Calculated properties

formula & symmetry & system & theory & remark & result \\
\hline
orthorhombic C7 Ge1 Si8 & Amm2 & - & HSE & - & theoretical widest DOS gap near the Fermi level EF 0.618 eV; theoretical HOMO-LUMO energy gap ΔEHL 0.618 eV \\
tetragonal scheelite bismuth orthovanadate & - & - & HSE & - & theoretical widest DOS gap near the Fermi level EF 3.413 eV; theoretical HOMO-LUMO energy gap ΔEHL 3.413 eV \\
monoclinic Eu1 O8 Rb1 S2 & C2/c & N_O center (site 2 of 4), 1 in every 32 substituted & HISS & doubtful & theoretical widest DOS gap near the Fermi level EF 2.330 eV \\
UCd2O5 & C2/c & neutral O vacancy (site 3 of 3), 32-atom cell & r²SCANh & - & theoretical widest DOS gap near the Fermi level EF 1.948 eV; theoretical HOMO-LUMO energy gap ΔEHL 1.948 eV \\